DFT results

According to rev-vdW-DF2, CaCuP (space group P63/mmc) has a density of states within about 0.2 eV of the Fermi level of 0.160 states/eV per atom.
At the PBE+rVV10L level, alpha-stannous oxide (space group P4/nmm, no. 129) (under biaxial strain of -2.25% in the (001) plane) shows a density of states within about 0.2 eV of the Fermi level of 0.056 states/eV per atom, an energy relative to the unstrained cell of 10.12 meV/atom and a mean in-plane stress, positive in tension of -3.959 GPa.
At the DFT (LDA) level, tetragonal TaNb₂WRu₂ intermetallic (space group P4mm, no. 99) (under biaxial strain of +1.5% in the (110) plane) shows a density of states within about 0.2 eV of the Fermi level of 0.834 states/eV per atom, an energy relative to the unstrained cell of 7.624 meV/atom and a mean in-plane stress, positive in tension of 5.223 GPa.
At the revPBE level, trigonal Cu₂MgHfSe₄ (copper magnesium hafnium selenide) (space group P-3m1, no. 164) shows a density of states within about 0.2 eV of the Fermi level of 0.453 states/eV per atom.
At the DFT-PBEsol level, GaB4N3As2 (space group R3m) (on the lattice of GaB4N3P2) shows a density of states within about 0.2 eV of the Fermi level of 0.068 states/eV per atom.
At the DFT-PBEsol level, monoclinic AuZnP₃ (gold zinc phosphide) (space group C2/m, no. 12) (-3% axial strain in the [100] direction) shows a density of states within about 0.2 eV of the Fermi level of 0.274 states/eV per atom, an energy relative to the unstrained cell of 5.162 meV/atom and a uniaxial stress, positive in tension of -3.014 GPa.
According to DFT-PBEsol, tetragonal Pt₆PbSb (platinum lead antimonide) (space group P4/mmm, no. 123) (remark: doubtful) has a density of states within about 0.2 eV of the Fermi level of 0.580 states/eV per atom.
According to rSCAN, cubic ReNiBi intermetallic (space group F-43m, no. 216) has a density of states within about 0.2 eV of the Fermi level of 0.497 states/eV per atom, a mean Fermi velocity of 5.447 10⁵ m/s, a spin polarisation near the Fermi level of -12.63 % and a largest spin moment on one atom of 2.502 μB.
According to DFT-r2SCAN, La2MnTiS6 (space group Fm-3m) has a density of states within about 0.2 eV of the Fermi level of 0.204 states/eV per atom, a spin polarisation near the Fermi level of 1.38 % and a largest spin moment on one atom of 3.892 μB.
At the DFT-PBE level, rhombohedral Cu₂Zn₃O₅ (copper zinc oxide) (space group R3m, no. 160) (in the Cd₂Zn₃O₅ lattice) shows a density of states within about 0.2 eV of the Fermi level of 0.520 states/eV per atom, a spin polarisation near the Fermi level of -56.01 % and a largest spin moment on one atom of 0.525 μB.
At the DFT-PBE level, orthorhombic tungsten phosphide (under biaxial strain of +1.5% in the (001) plane) shows a density of states within about 0.2 eV of the Fermi level of 0.436 states/eV per atom, an energy relative to the unstrained cell of 5.830 meV/atom and a mean in-plane stress, positive in tension of 4.237 GPa.
At the rev-vdW-DF2 level, orthorhombic Ca₂Zr₂Se₃Te₃ (space group Amm2, no. 38) shows a density of states within about 0.2 eV of the Fermi level of 0.207 states/eV per atom.
At the DFT-PBE level, NbPtSe2Te2 (space group P2/m) shows a density of states within about 0.2 eV of the Fermi level of 0.559 states/eV per atom.
At the DFT-r2SCAN level, a two-dimensional (2D) nanosheet of NiFePBr (uniaxially strained in-plane by +1.6%, normal to a shortest lattice vector) shows a density of states within about 0.2 eV of the Fermi level of 0.541 states/eV per atom, an energy relative to the unstrained cell of 1.890 meV/atom and a uniaxial stress, positive in tension of 1.068 N/m.
At the DFT-PBE level, TiMoSeS (space group P3m1) (+1.5% uniaxial strain along [11-20]) shows a density of states within about 0.2 eV of the Fermi level of 0.713 states/eV per atom and a mean Fermi velocity of 3.716 10⁵ m/s.
At the DFT-r2SCAN level, tetragonal CdSn₂CuO₄ (cadmium tin copper oxide) (space group P4mm, no. 99) (at 1 gigapascals) (remark: doubtful) shows a density of states within about 0.2 eV of the Fermi level of 0.111 states/eV per atom.